## KSc2AgS4 (P2/m)
DFT-PBEsol results
hole mass (harmonic mean over directions): 0.439 m_e

## MgInAlO4 (R3m)
DFT-r2SCAN results
hole mass (harmonic mean over directions): 2.549 m_e
shear modulus (Hill average): 73.60 GPa
Young's modulus (Hill average): 193.7 GPa
elastic constant C11: 270.6 GPa
elastic constant C12: 137.1 GPa

## SbScSe₃, nanosheet
DFT (LDA) results
hole mass (harmonic mean over directions): 0.354 m_e

## gallium titanium aluminum oxide (Ga₃Ti₂AlO₉) (P3̄m1)
DFT-PBE results
remark: doubtful
hole mass (harmonic mean over directions): 0.857 m_e

## MgZnO2 (P3m1)
DFT (LDA) results
remark: doubtful
hole mass (harmonic mean over directions): 0.741 m_e

## scandium orthotantalate (ScTaO₄) (I4̄m2)
AM05 results
hole mass (harmonic mean over directions): 1.768 m_e

## GeO₈Ti₃ (Pmmm), fixed GeSn₃O₈ cell
PW91 results
hole mass (harmonic mean over directions): 2.026 m_e

## ordered In₀.₅Ga₀.₅N (P3m1), applied [0001]–[11̄00] shear of +1.2%
DFT-PBEsol results
hole mass (harmonic mean over directions): 0.139 m_e
energy relative to the unstrained cell: 0.362 meV/atom
shear stress: 0.724 GPa

## HfPtS4 (P2/m), +1.5% biaxial strain in the (100) plane
PBE+D3(BJ) results
hole mass (harmonic mean over directions): 0.614 m_e
energy relative to the unstrained cell: 3.879 meV/atom
mean in-plane stress, positive in tension: 2.135 GPa

## ordered Si₀.₅Ge₀.₅ (Cm), +0.8% uniaxial deformation along [010]
DFT (LDA) results
hole mass (harmonic mean over directions): 0.119 m_e

## scandium gallium aluminum nitride (ScGaAl₂N₄) (Pm)
DFT (LDA) results
remark: doubtful
hole mass (harmonic mean over directions): 3.892 m_e

## B2 rubidium chloride, ε_biax = +0.5% in the (110) plane
PBEsol+SOC results
remark: doubtful
hole mass (harmonic mean over directions): 1.406 m_e

## tungstyl chloride (WO₂Cl₂) (Pmc2₁), -2% uniaxial deformation along [100]
rev-vdW-DF2 results
remark: doubtful
hole mass (harmonic mean over directions): 1.612 m_e

## As₅O₉Tl₃ (P31m)
DFT-PBE results
remark: doubtful
hole mass (harmonic mean over directions): 2.230 m_e

## potassium platinum palladium carbide (K₄PtPdC₄) (P3̄m1)
DFT-PBEsol results
remark: doubtful
hole mass (harmonic mean over directions): 0.599 m_e

## lead zirconium titanium oxide (Pb₃Zr₂TiO₉) (Amm2), -4.5% biaxial strain in (100), no Poisson relaxation
r2SCAN+rVV10 results
remark: doubtful
hole mass (harmonic mean over directions): 0.562 m_e